First-principles data

| Crystal | Symmetry | System | Functional | Result |
|---|---|---|---|---|
| delta-AuSn | P63/mmc | +1.5% shear strain between [0001] and [11-20] | PET-OMat-S (machine-learned potential) | lowest zone-center optical phonon frequency (negative if imaginary) 43.27 1/cm |
| NbZrO₄ | P4̄m2 | - | BLYP | DOS within ~0.2 eV of E_F 0.676 states/eV per atom |